Simulation summary

## monoclinic PtNi3 in C2/m, +1% uniaxial deformation along [001]
DFT-PBE results
mean atomic volume: 12.3 Å3/atom